Simulation summary

1. TaSe2 (P-6m2): optB86b-vdW E_f -0.8 eV per atom